Calculated properties

r2SCAN+rVV10 gives La2O3(0001) (P-3m1)/Ru(0001) (P63/mmc) (remark: this method missed its lab check) a high-frequency relative permittivity ε_∞ of the film normal to the interface of 4.41. r2SCAN+rVV10 predicts that P4/nmm LaOBr(001) on I4/mmm WSi2(101) (remark: this method missed its lab check) has a high-frequency relative permittivity ε_∞ of the film normal to the interface of 4.27. r2SCAN+rVV10 gives SrF2(110) (Fm-3m)/Al(110) (Fm-3m) (remark: this method missed its lab check) a high-frequency relative permittivity ε_∞ of the film normal to the interface of 2.18. r2SCAN+rVV10 gives ZrO2(100) (Pca21)/Ni(100) (Fm-3m) (remark: this method missed its lab check) a high-frequency relative permittivity ε_∞ of the film normal to the interface of 4.90. r2SCAN+rVV10 gives YOF(01-12) (R-3m)/W(111) (Im-3m) (remark: this method missed its lab check) a high-frequency relative permittivity ε_∞ of the film normal to the interface of 3.31. r2SCAN+rVV10 gives HfZrO4(101) (P-1)/TiAl(001) (P4/mmm), which rearranged (remark: this method missed its lab check) a high-frequency relative permittivity ε_∞ of the film normal to the interface of 4.58. r2SCAN+rVV10 gives YOF(0001) (R-3m)/Pd(100) (Fm-3m) (remark: this method missed its lab check) a high-frequency relative permittivity ε_∞ of the film normal to the interface of 3.11. r2SCAN+rVV10 gives ScAl3N4(010) (Cm)/WN(0001) (P-6m2), which rearranged (remark: this method missed its lab check) a high-frequency relative permittivity ε_∞ of the film normal to the interface of 4.81.